{"compound": "orthorhombic GeMnNi", "space_group": "Pnma", "method": "r2SCAN", "average volume per atom [Å^3/atom]": 13}
{"compound": "MgZn4O5", "space_group": "Cmc21", "method": "r2SCAN", "average volume per atom [Å^3/atom]": 12}